crystal	symmetry	theory	result
TiNiSi-type TbPdAl	-	r2SCAN	mean atoms-in-molecules (AIM) basin volume for Tb 17.5 Å3; mean atoms-in-molecules (AIM) basin volume for Pd 29.1 Å3; mean atoms-in-molecules (AIM) basin volume for Al 12.8 Å3
lanthanum palladium telluride LaPd4Te2	No. 136	r2SCAN	mean atoms-in-molecules (AIM) basin volume for La 22.0 Å3; mean atoms-in-molecules (AIM) basin volume for Pd 18.1 Å3; mean atoms-in-molecules (AIM) basin volume for Te 23.8 Å3
Cu12Mo3O16(SO4)5	No. 6	r²SCAN+U	mean atoms-in-molecules (AIM) basin volume for Cu 9.9 Å3; mean atoms-in-molecules (AIM) basin volume for Mo 10.8 Å3; mean atoms-in-molecules (AIM) basin volume for S 3.5 Å3; mean atoms-in-molecules (AIM) basin volume for O 14.0 Å3
Sb3AsTe6	No. 11	r²SCAN+rVV10	mean atoms-in-molecules (AIM) basin volume for Sb 26.3 Å3; mean atoms-in-molecules (AIM) basin volume for As 23.9 Å3; mean atoms-in-molecules (AIM) basin volume for Te 38.9 Å3